Relaxed structures from a DFT study of these cases:
- the Ti-P pair (Ti on Mo's site and P on Mo's site) in Mo (Im-3m); 108-site supercell
- Ti on Mo's site in Mo (Im-3m); 108-site supercell
- P on Mo's site in Mo (Im-3m); 108-site supercell

They can include metastable forms, forms that only their symmetry keeps from distorting, and reference structures, such as a clean host or a free molecule. Many lattices were held, and may come from another functional. Learned potentials proposed many of the starting structures, and made any amorphous part.

A supercell with Ti in place of Mo and P in place of Mo (106 Mo, 1 P and 1 Ti atoms), relaxed in r2SCAN:
108
Lattice="0 -9.4647 -9.4647 9.4647 -9.4647 0 -9.4647 -9.4647 0" pbc="T T T"
P -3.154 -22.085 -9.463
Mo -6.309 -18.93 -9.463
Mo -0.002 -18.93 -9.463
Mo 3.155 -18.93 -9.462
Mo -6.307 -15.774 -9.463
Mo 0.001 -15.776 -9.462
Mo 3.155 -15.772 -9.463
Mo 0 -9.467 -9.463
Ti -1.578 -23.661 -7.888
Mo 1.567 -23.663 -7.886
Mo -4.737 -20.503 -7.896
Mo -1.584 -20.515 -7.894
Mo 1.574 -20.505 -7.887
Mo 4.73 -20.505 -7.889
Mo -7.885 -17.354 -7.89
Mo -4.734 -17.353 -7.887
Mo -1.577 -17.353 -7.887
Mo 1.578 -17.352 -7.891
Mo 4.731 -17.348 -7.887
Mo 7.888 -17.342 -7.886
Mo -4.732 -14.197 -7.888
Mo -1.577 -14.198 -7.887
Mo 1.579 -14.197 -7.887
Mo 4.74 -14.19 -7.894
Mo -1.578 -11.043 -7.888
Mo 1.578 -11.04 -7.887
Mo -3.161 -22.079 -6.322
Mo 0.006 -22.084 -6.303
Mo -6.304 -18.935 -6.315
Mo -3.153 -18.93 -6.312
Mo -0.003 -18.933 -6.313
Mo 3.152 -18.926 -6.306
Mo -6.307 -15.78 -6.304
Mo -3.153 -15.776 -6.309
Mo 0.007 -15.781 -6.303
Mo 3.158 -15.772 -6.313
Mo 6.31 -15.781 -6.303
Mo -6.307 -12.621 -6.31
Mo -3.154 -12.62 -6.295
Mo 0.001 -12.622 -6.309
Mo 3.155 -12.621 -6.312
Mo -3.154 -9.467 -6.31
Mo 0.006 -9.467 -6.304
Mo 0.011 -6.321 -6.298
Mo -1.577 -20.505 -4.736
Mo 1.572 -20.513 -4.738
Mo -4.734 -17.353 -4.731
Mo -1.581 -17.352 -4.732
Mo 1.578 -17.353 -4.732
Mo 4.738 -17.347 -4.738
Mo -7.885 -14.194 -4.731
Mo -4.734 -14.197 -4.731
Mo -1.577 -14.197 -4.731
Mo 1.578 -14.193 -4.732
Mo 4.731 -14.197 -4.736
Mo 7.888 -14.198 -4.742
Mo -4.736 -11.038 -4.731
Mo -1.577 -11.04 -4.731
Mo 1.579 -11.041 -4.731
Mo 4.736 -11.046 -4.741
Mo -1.58 -7.889 -4.731
Mo 1.568 -7.878 -4.742
Mo -3.153 -18.93 -3.155
Mo 0.004 -18.926 -3.158
Mo -3.153 -15.772 -3.155
Mo -0.003 -15.772 -3.152
Mo 3.152 -15.779 -3.158
Mo -6.309 -12.622 -3.154
Mo -0.002 -12.621 -3.155
Mo 3.155 -12.622 -3.155
Mo 6.31 -12.62 -3.169
Mo -3.153 -9.466 -3.154
Mo 3.152 -9.462 -3.158
Mo -3.154 -6.31 -3.152
Mo 0.006 -6.315 -3.152
Mo 0 -3.156 -3.152
Mo -6.304 -15.77 -3.149
Mo -3.154 -12.62 -3.14
Mo -6.303 -9.471 -3.148
Mo -0.005 -9.47 -3.149
Mo -1.577 -17.348 -1.579
Mo 1.572 -17.347 -1.571
Mo -4.737 -14.188 -1.582
Mo -1.584 -14.19 -1.57
Mo 1.574 -14.197 -1.579
Mo 4.73 -14.195 -1.58
Mo -7.886 -11.038 -1.581
Mo -4.725 -11.05 -1.57
Mo -1.586 -11.038 -1.582
Mo 1.569 -11.046 -1.573
Mo 4.728 -11.038 -1.582
Mo 7.886 -11.04 -1.58
Mo -4.736 -7.889 -1.581
Mo -1.577 -7.888 -1.579
Mo 1.579 -7.888 -1.579
Mo 4.736 -7.879 -1.573
Mo -1.578 -4.732 -1.577
Mo 1.578 -4.733 -1.579
Mo -3.161 -15.762 -0.006
Mo 0.006 -15.781 0
Mo -6.294 -12.62 0.001
Mo -0.012 -12.614 -0.006
Mo 3.14 -12.62 0
Mo -3.154 -9.48 0.001
Mo 6.31 -9.45 0
Mo -3.154 -6.325 0.001
Mo -3.155 -3.155 0
Mo 0.015 -3.155 0.001

A supercell with Ti in place of Mo and P in place of Mo (106 Mo, 1 P and 1 Ti atoms), relaxed in r2SCAN:
108
Lattice="0 -9.4647 -9.4647 9.4647 -9.4647 0 -9.4647 -9.4647 0" pbc="T T T"
Mo 3.156 -22.084 -9.463
Mo -3.155 -18.928 -9.463
Mo 0 -18.928 -9.463
Mo 6.31 -18.93 -9.463
Mo -6.309 -15.775 -9.463
Mo -3.155 -15.774 -9.464
Mo 0 -15.774 -9.464
Mo 3.154 -15.775 -9.463
Mo -3.155 -12.62 -9.464
Mo 0 -12.62 -9.464
Mo 3.154 -12.619 -9.463
Mo 0 -9.466 -9.463
Ti -1.577 -23.662 -7.942
Mo 1.567 -23.662 -7.89
Mo -4.73 -20.509 -7.889
Mo -1.577 -20.517 -7.89
Mo 1.575 -20.509 -7.889
Mo 4.728 -20.502 -7.881
Mo -4.737 -17.357 -7.881
Mo -1.577 -17.353 -7.887
Mo 1.582 -17.357 -7.881
Mo -7.89 -17.35 -7.889
Mo 4.735 -17.35 -7.889
Mo 7.887 -17.342 -7.89
Mo -4.734 -14.197 -7.887
Mo -1.577 -14.197 -7.871
Mo 1.579 -14.197 -7.887
Mo 4.743 -14.197 -7.89
Mo -1.577 -11.041 -7.887
Mo 1.582 -11.037 -7.881
Mo 0.005 -22.08 -6.311
Mo -3.152 -18.927 -6.31
Mo -0.003 -18.927 -6.31
Mo 3.155 -18.929 -6.312
Mo -6.307 -15.772 -6.31
Mo -3.155 -15.775 -6.306
Mo 0 -15.775 -6.306
Mo 3.152 -15.772 -6.31
Mo 6.305 -15.779 -6.311
Mo -6.307 -12.622 -6.31
Mo -3.155 -12.619 -6.306
Mo 0 -12.619 -6.306
Mo 3.152 -12.622 -6.31
Mo 6.305 -12.615 -6.311
Mo -3.152 -9.467 -6.31
Mo -0.003 -9.467 -6.31
Mo 3.155 -9.465 -6.312
Mo 0.005 -6.314 -6.311
Mo 7.887 -14.197 -4.755
Mo -1.577 -20.506 -4.733
Mo 1.578 -20.506 -4.739
Mo 4.732 -17.352 -4.739
Mo -4.729 -17.349 -4.725
Mo -1.577 -17.349 -4.729
Mo 1.575 -17.349 -4.725
Mo -7.887 -14.197 -4.733
Mo -4.729 -14.197 -4.729
Mo -1.577 -14.197 -4.719
Mo 1.574 -14.197 -4.729
Mo 4.732 -14.197 -4.733
Mo -4.729 -11.045 -4.725
Mo -1.577 -11.045 -4.729
Mo 1.575 -11.045 -4.725
Mo 4.732 -11.042 -4.739
Mo -1.577 -7.888 -4.733
Mo 1.578 -7.888 -4.739
Mo -3.155 -18.928 -3.156
Mo 0 -18.928 -3.156
Mo -6.308 -15.774 -3.156
Mo 3.153 -15.774 -3.156
Mo -6.308 -12.62 -3.156
Mo 3.153 -12.62 -3.156
Mo 6.31 -12.62 -3.154
Mo -6.31 -9.465 -3.154
Mo -3.155 -9.466 -3.156
Mo 0 -9.466 -3.156
Mo 3.155 -9.465 -3.154
Mo -3.155 -6.31 -3.154
Mo 0 -6.31 -3.154
Mo 0 -3.155 -3.154
Mo -3.148 -15.767 -3.147
Mo -0.007 -15.767 -3.147
Mo -3.148 -12.627 -3.147
Mo -0.007 -12.627 -3.147
Mo -1.577 -17.339 -1.581
Mo 1.572 -17.347 -1.572
Mo -4.719 -14.197 -1.581
Mo 1.564 -14.197 -1.581
Mo 4.717 -14.197 -1.579
Mo -1.577 -11.055 -1.581
Mo -7.886 -11.04 -1.579
Mo -4.727 -11.047 -1.572
Mo 1.572 -11.047 -1.572
Mo 4.731 -11.04 -1.579
Mo 7.887 -11.027 -1.579
Mo -4.734 -7.889 -1.579
Mo -1.577 -7.903 -1.579
Mo 1.579 -7.889 -1.579
Mo 4.738 -7.882 -1.572
Mo -1.577 -4.732 -1.579
Mo 1.593 -4.732 -1.579
P -1.577 -14.197 -1.504
Mo 0.011 -15.785 -0.018
Mo -3.166 -12.609 -0.018
Mo 0.011 -12.609 -0.018
Mo -6.31 -9.465 -0.001
Mo 3.155 -9.465 -0.001
Mo 6.299 -6.32 -0.018

A supercell with Ti in place of Mo and P in place of Mo (106 Mo, 1 P and 1 Ti atoms), relaxed in r2SCAN:
108
Lattice="0 -9.4647 -9.4647 9.4647 -9.4647 0 -9.4647 -9.4647 0" pbc="T T T"
Mo -6.305 -18.934 -9.459
Mo -3.16 -18.931 -9.459
Mo 0 -15.775 -9.462
Mo 3.157 -12.614 -9.459
Ti -1.579 -23.66 -7.887
Mo 1.569 -23.662 -7.887
P -4.73 -20.509 -7.887
Mo -1.594 -20.517 -7.887
Mo 1.563 -20.505 -7.887
Mo 4.732 -20.507 -7.887
Mo -7.884 -17.355 -7.887
Mo -4.733 -17.366 -7.887
Mo -1.58 -17.355 -7.887
Mo 1.577 -17.351 -7.887
Mo 4.731 -17.337 -7.887
Mo 7.887 -17.343 -7.887
Mo -4.732 -14.212 -7.887
Mo -1.577 -14.198 -7.887
Mo 1.58 -14.195 -7.887
Mo 4.742 -14.18 -7.887
Mo -1.563 -11.042 -7.887
Mo 1.591 -11.041 -7.887
Mo 0.004 -22.078 -6.302
Mo -6.305 -18.934 -6.316
Mo -3.16 -18.931 -6.315
Mo -0.004 -18.927 -6.309
Mo 3.154 -18.929 -6.311
Mo -6.308 -15.777 -6.31
Mo -3.154 -15.777 -6.309
Mo 0 -15.775 -6.312
Mo 3.152 -15.77 -6.309
Mo 6.303 -15.779 -6.302
Mo -6.308 -12.621 -6.31
Mo -3.154 -12.62 -6.31
Mo 0.003 -12.621 -6.309
Mo 3.157 -12.614 -6.315
Mo 6.297 -12.606 -6.305
Mo -3.154 -9.466 -6.31
Mo 0.002 -9.466 -6.31
Mo 0.008 -6.317 -6.303
Mo -1.58 -20.507 -4.733
Mo 1.571 -20.512 -4.737
Mo -4.734 -17.357 -4.733
Mo -1.581 -17.358 -4.736
Mo 1.575 -17.349 -4.726
Mo 4.737 -17.346 -4.737
Mo -7.89 -14.202 -4.727
Mo -4.733 -14.198 -4.732
Mo -1.572 -14.203 -4.727
Mo 1.583 -14.193 -4.736
Mo 4.732 -14.194 -4.733
Mo 7.884 -14.194 -4.743
Mo -4.735 -11.04 -4.716
Mo -1.576 -11.042 -4.732
Mo 1.582 -11.04 -4.733
Mo 4.737 -11.047 -4.749
Mo -1.573 -7.884 -4.727
Mo 1.577 -7.887 -4.742
Mo -3.153 -18.929 -3.157
Mo -0.002 -18.931 -3.155
Mo -6.308 -15.773 -3.155
Mo -3.156 -15.774 -3.157
Mo -0.001 -15.774 -3.157
Mo 3.157 -15.773 -3.155
Mo -6.311 -12.621 -3.153
Mo -3.154 -12.621 -3.154
Mo 0 -12.618 -3.157
Mo 3.154 -12.621 -3.157
Mo 6.311 -12.621 -3.156
Mo -6.311 -9.463 -3.152
Mo -3.153 -9.464 -3.153
Mo -0.002 -9.467 -3.155
Mo 3.154 -9.463 -3.158
Mo -3.156 -6.31 -3.153
Mo -0.001 -6.309 -3.153
Mo 0 -3.153 -3.153
Mo 1.577 -17.352 -1.568
Mo -1.573 -17.349 -1.583
Mo -4.732 -14.194 -1.577
Mo -1.581 -14.194 -1.566
Mo 1.574 -14.202 -1.583
Mo 4.732 -14.198 -1.578
Mo -7.882 -11.04 -1.577
Mo -4.728 -11.047 -1.561
Mo -1.58 -11.042 -1.577
Mo 1.571 -11.047 -1.573
Mo 4.73 -11.04 -1.593
Mo 7.888 -11.042 -1.578
Mo -4.734 -7.892 -1.577
Mo -1.581 -7.893 -1.574
Mo 1.575 -7.884 -1.584
Mo 4.737 -7.881 -1.573
Mo -1.572 -4.738 -1.582
Mo 1.583 -4.728 -1.574
Mo 0.008 -15.782 -0.006
Mo -3.168 -12.606 -0.004
Mo 0.004 -12.613 -0.007
Mo 3.156 -12.621 0
Mo -0.004 -9.462 0
Mo 3.154 -9.464 0.001
Mo 6.311 -9.466 0
Mo -6.308 -6.312 0
Mo -3.154 -6.313 -0.001
Mo 3.152 -6.306 0
Mo 6.303 -6.314 -0.007
Mo -3.154 -3.156 0
Mo 0.003 -3.156 -0.001
Mo 0.002 -0.002 0

A supercell with Ti in place of Mo and P in place of Mo (106 Mo, 1 P and 1 Ti atoms), relaxed in r2SCAN:
108
Lattice="0 -9.4647 -9.4647 9.4647 -9.4647 0 -9.4647 -9.4647 0" pbc="T T T"
Mo 0.008 -22.077 -9.458
Mo -3.16 -18.922 -9.459
Mo 3.16 -18.924 -9.458
Mo -6.303 -15.779 -9.459
Ti -1.577 -23.662 -7.882
Mo 1.569 -23.663 -7.884
Mo -4.734 -20.508 -7.887
Mo -1.579 -20.515 -7.884
Mo 1.578 -20.506 -7.884
Mo 4.731 -20.508 -7.887
Mo -7.889 -17.353 -7.887
Mo -4.733 -17.353 -7.886
Mo -1.575 -17.352 -7.887
Mo 1.576 -17.353 -7.887
Mo 4.731 -17.353 -7.887
Mo 7.889 -17.342 -7.887
Mo -4.733 -14.195 -7.887
Mo -1.578 -14.198 -7.891
Mo 1.578 -14.198 -7.89
Mo 4.742 -14.195 -7.887
Mo -1.578 -11.041 -7.89
Mo 1.579 -11.041 -7.889
Mo 0.004 -22.081 -6.287
Mo -6.305 -18.924 -6.316
Mo -3.15 -18.932 -6.306
Mo -0.001 -18.93 -6.309
Mo 3.15 -18.935 -6.307
Mo 6.305 -18.927 -6.316
Mo -6.313 -15.77 -6.306
Mo -3.16 -15.78 -6.315
Mo -0.001 -15.775 -6.312
Mo 3.157 -15.779 -6.316
Mo 6.305 -15.78 -6.299
Mo -6.311 -12.62 -6.309
Mo -3.156 -12.62 -6.312
Mo 0 -12.62 -6.326
Mo 3.153 -12.62 -6.311
Mo 6.304 -12.613 -6.299
Mo -0.001 -9.466 -6.311
Mo 0.007 -6.316 -6.299
Mo -1.571 -20.51 -4.726
Mo 1.57 -20.514 -4.731
Mo -4.734 -17.354 -4.727
Mo -1.578 -17.355 -4.733
Mo 1.581 -17.356 -4.731
Mo 4.738 -17.346 -4.735
Mo -7.891 -14.191 -4.726
Mo -4.735 -14.198 -4.733
Mo -1.578 -14.197 -4.733
Mo 1.579 -14.197 -4.732
Mo 4.735 -14.198 -4.731
Mo 7.894 -14.19 -4.733
Mo -4.736 -11.039 -4.731
Mo -1.578 -11.041 -4.732
Mo 1.58 -11.04 -4.73
Mo 4.74 -11.046 -4.738
Mo -1.579 -7.885 -4.731
Mo 1.573 -7.88 -4.738
P -0.001 -22.085 -3.16
Mo -3.151 -18.932 -3.156
Mo -0.001 -18.943 -3.155
Mo -6.312 -15.77 -3.156
Mo -3.155 -15.774 -3.157
Mo -0.001 -15.788 -3.158
Mo 3.155 -15.773 -3.155
Mo -6.323 -12.62 -3.155
Mo -3.169 -12.62 -3.158
Mo 0 -12.62 -3.157
Mo 3.17 -12.621 -3.155
Mo 6.325 -12.621 -3.153
Mo -6.311 -9.466 -3.155
Mo -3.154 -9.464 -3.155
Mo 3.156 -9.464 -3.155
Mo -0.002 -9.45 -3.155
Mo -3.152 -6.307 -3.153
Mo -0.002 -6.295 -3.153
Mo -1.578 -17.356 -1.578
Mo 1.573 -17.349 -1.572
Mo -4.737 -14.198 -1.578
Mo -1.578 -14.198 -1.569
Mo 1.579 -14.198 -1.577
Mo 4.735 -14.197 -1.576
Mo -7.888 -11.043 -1.583
Mo -4.73 -11.046 -1.572
Mo -1.578 -11.041 -1.577
Mo 1.573 -11.047 -1.571
Mo 4.733 -11.039 -1.578
Mo 7.894 -11.047 -1.583
Mo -4.735 -7.889 -1.581
Mo -1.578 -7.885 -1.576
Mo 1.58 -7.886 -1.578
Mo 4.738 -7.882 -1.574
Mo -1.573 -4.728 -1.581
Mo 1.572 -4.725 -1.583
Mo 0.007 -15.783 -0.007
Mo -3.163 -12.613 -0.007
Mo 3.158 -12.621 0.001
Mo -6.315 -9.47 -0.004
Mo -0.001 -9.461 0.001
Mo 6.315 -9.471 -0.004
Mo -3.15 -6.305 -0.005
Mo 0 -6.307 -0.003
Mo 3.148 -6.304 -0.004
Mo 6.296 -6.323 -0.005
Mo -3.152 -3.155 -0.003
Mo 0 -3.155 -0.014
Mo 3.15 -3.156 -0.002
Mo -0.001 -0.004 -0.002
